DFT results

With DFT-PBEsol, we obtain for Pb3GeO6 (R-3, no. 148) (on the lattice of Pb3SnO6) (remark: without LO-TO splitting) a highest-frequency Γ mode without LO–TO splitting of 535 cm^-1.

With PET-OMat-S (machine-learned potential), we obtain for Rb6H4IBr (C2/m, no. 12) a ΔE_f of -0.66 eV per atom.

Calculations on HgIn2Se4 (I-4, no. 82) with DFT-PBEsol yield a ΔE_f of -0.43 eV per atom.

With PET-MAD-S 1.6 (machine-learned potential), we obtain for CuLa2N2 (I4/mmm, no. 139) a volume per atom of 17.3 Å^3/atom.